First-principles data

We ran r²SCAN+rVV10 on MgTe (No. 225) and found that its elastic stiffness C11 is 100 GPa, its elastic stiffness C12 is 27.5 GPa and its elastic stiffness C44 is 34.6 GPa.
When Sc2InSi (P21/m) is calculated with r2SCAN meta-GGA, the elastic stiffness C11 is 159 GPa, the elastic stiffness C12 is 42.7 GPa, the elastic stiffness C13 is 47.8 GPa, the elastic stiffness C22 is 150 GPa, the elastic stiffness C23 is 67.5 GPa and the elastic stiffness C33 is 119 GPa.
When IrInSc2O8 (No. 65) is calculated with r2SCAN meta-GGA, the elastic stiffness C44 is 58.0 GPa, the elastic stiffness C55 is 83.5 GPa and the elastic stiffness C66 is 22.7 GPa.
We ran r2SCAN meta-GGA on La4Co2Sn5 (C2/m) and found that its elastic stiffness C11 is 91.3 GPa, its elastic stiffness C12 is 25.3 GPa, its elastic stiffness C13 is 47.0 GPa, its elastic stiffness C22 is 106 GPa, its elastic stiffness C23 is 54.2 GPa and its elastic stiffness C33 is 110 GPa.
When PtNb5 (No. 65) is calculated with r2SCAN meta-GGA, the elastic stiffness C44 is 65.6 GPa, the elastic stiffness C55 is 51.3 GPa and the elastic stiffness C66 is 98.7 GPa.
We ran r2SCAN meta-GGA on AgPt2IrBa8 (No. 10) and found that its elastic stiffness C46 is 1.0 GPa.
We ran r2SCAN meta-GGA on Pd2Zn (Pnma) and found that its elastic stiffness C11 is 255 GPa, its elastic stiffness C12 is 124 GPa, its elastic stiffness C13 is 104 GPa, its elastic stiffness C22 is 227 GPa, its elastic stiffness C23 is 148 GPa and its elastic stiffness C33 is 258 GPa.
When CuZr3C (No. 63) is calculated with r2SCAN meta-GGA, the elastic stiffness C44 is 55.4 GPa, the elastic stiffness C55 is 81.2 GPa and the elastic stiffness C66 is 56.8 GPa.
We ran r²SCAN+U on Cr2P5O16 (No. 13) and found that its elastic stiffness C46 is 9.1 GPa.
We ran r2SCAN meta-GGA on Mg5Ca3Si8O24 (No. 1) and found that its elastic stiffness C24 is -12.9 GPa, its elastic stiffness C25 is -1.6 GPa, its elastic stiffness C26 is 16.2 GPa, its elastic stiffness C34 is -15.6 GPa, its elastic stiffness C35 is -13.9 GPa and its elastic stiffness C36 is 1.3 GPa.
When Fe2Sn(PO4)3 (R-3c) is calculated with r²SCAN+U, the elastic stiffness C11 is 221 GPa, the elastic stiffness C12 is 101 GPa, the elastic stiffness C13 is 88.3 GPa, the elastic stiffness C33 is 213 GPa, the elastic stiffness C44 is 46.8 GPa and the elastic stiffness C14 is 1.8 GPa.
We ran r²SCAN+rVV10 on AuS (No. 12) and found that its elastic stiffness C46 is 2.2 GPa.